DFT results

At the r2SCAN+rVV10 and r2SCAN level, AgCu3In4Te8 (P1) shows a max. thickness-shear k² of 0.1 %, a largest thin-film piezoelectric coefficient e31,f of 0.05 C/m2 and a maximum harvesting FOM (e31,f)²/(ε_0ε_r) of 0.02 GPa. According to r²SCAN, AlBiO6Te (P312, no. 149) has a max. thickness-shear k² of 0.0 %, a largest thin-film piezoelectric coefficient e31,f of 0.11 C/m2 and a maximum harvesting FOM (e31,f)²/(ε_0ε_r) of 0.07 GPa. At the r²SCAN level, GeO6SrTe (P312, no. 149) shows a max. thickness-shear k² of 0.2 %, a largest thin-film piezoelectric coefficient e31,f of 0.15 C/m2 and a maximum harvesting FOM (e31,f)²/(ε_0ε_r) of 0.2 GPa. At the r²SCAN level, MoO7SeZn2 (P2_1, no. 4) shows a max. thickness-shear k² of 3.5 %, a largest thin-film piezoelectric coefficient e31,f of 0.31 C/m2 and a maximum harvesting FOM (e31,f)²/(ε_0ε_r) of 1.2 GPa.